formula  symmetry  case  functional  remark  result
β-Si3N4  P63/m  Br migration by the interstitial mechanism, path: the lowest for long-range travel along one line, charge +1  DFT-r2SCAN  not checked against measurements  ΔP_min, lowest principal value of the transition-state elastic dipole tensor less the orientational average of the ground-state one (P > 0 for expansion) -12.4 eV; middle principal value of the elastic dipole difference between the transition state and the orientational average of the ground state, positive for expansion -0.2 eV; highest principal value of the activation elastic dipole tensor (saddle point minus orientation-averaged ground state, positive for expansion) 6.8 eV
amorphous SiO2 film surface with an areal OH density of 4.1/nm²  -  reaction [C7H17NO2Si]H* + HfCl4 → [C7H17NO2Si]HfCl3* + HCl at a full inhibitor layer of (3-aminopropyl)triethoxysilane (bound by APTES + H* → SiC7H18NO2* + C2H6O; 1.4 per nm²), less one molecule per cell,, 1.45 nm² cell  r²SCAN+rVV10  not checked against measurements; one patch of a glass that a learned potential made; the slab has a lower form  reaction energy to the adsorbed products, relative to the separated reactants 0.56 eV; overall energy change of reaction from isolated reactants to isolated products 0.61 eV
isolated neutral Li–Co diatomic system  -  lowest electronic state found, head-on collision, by centre-of-mass energy  scalar-relativistic CCSD(T)  not checked against measurements  minimum interatomic separation R_min in a collision at 1000 eV 0.2599 Å; minimum interatomic separation R_min in a collision at 3000 eV 0.1512 Å
the aqueous cleavage of the Si-N bond of SiF3-NH2 (a cluster model of silicon nitride) by water  -  3 further explicit waters, in pure water, associative path  LC-ωPBE-D3(BJ)/SMD//B3LYP-D4  this method missed its lab check; no saddle was found, so a constrained structure stands in for it  G_rel of the 1st TS (forming Si–O bond, 25 °C, zero at separated reactants) 22.5 kJ/mol